| compound | case | theory | remark | activation energy of the reverse reaction [eV] |
|---|---|---|---|---|
| dimer-reconstructed Si(100)-(2×1) surface with each dimer atom capped by one F | etch step F(g) → F (on the site's own Sn), with none of the surface's bonds parted (the first reaction of F• near the Sn-Si back bond of (*Si)2SnF2; once the site has reacted with 1 F2; Sn in place of the reacting Si atom), 1.18 nm² slab cell | rev-vdW-DF2//r2SCAN+rVV10 | r2SCAN+rVV10 missed its lab check on barriers; a barrierless path may exist; another bond may react more easily; its electronic state is in doubt; semilocal DFT tends to lower or remove radicals' barriers; the etchant has already bound at the start; the saddle covers only part of the step; the saddle may be that of another motion | 0.09 |